DFT results

Within r2SCAN+rVV10, Cs3NaZr2Te3I6 (P63/mmc) is found to have a crystallographic density D_x of 4.68 g/cm³ and an energy of cohesion of 3.47 eV atom⁻¹.
Ga₂MoO₆ (P4₂/mnm, no. 136) was studied in DFT-r2SCAN, where its crystallographic density D_x equals 5.93 g/cm³, its energy above the convex hull of competing phases equals 72 meV atom⁻¹ and its energy of cohesion equals 5.16 eV atom⁻¹.
BaSn₅S₆ (P2₁, no. 4) was studied in r2SCAN+rVV10, where its crystallographic density D_x equals 5.01 g/cm³, its energy above the convex hull of competing phases equals 38 meV atom⁻¹ and its energy of cohesion equals 3.99 eV atom⁻¹.
Within DFT-PBEsol, Ba3TiRuO6 (R-3c) is found to have a crystallographic density D_x of 6.86 g/cm³ and an energy above the convex hull of competing phases of 107 meV atom⁻¹.